Calculated properties

## AlB$_{2}$ (aluminum diboride) (No. 191), Hg$_\text{Al}$, 1 in 8
PBEsol results
energy of substitution: 3.78 eV

## LiMnPO$_{4}$ (LMP) (No. 82), (100) facet, 12.1 Å film
PET-OMat-S (machine-learned potential) results
surface energy: 0.60 J/m2

## Bi$_{2}$Sb$_{2}$SeS$_{5}$, freestanding sheet
revPBE+D3(BJ) results
remark: doubtful
ionisation energy: 5.98 eV

## HfMoCN(11$\bar{2}$0) slab (No. 156), 8.8 Å film
PBE results
density of electronic states g(E) within roughly 0.2 eV on either side of the Fermi level: 0.561 states/eV per atom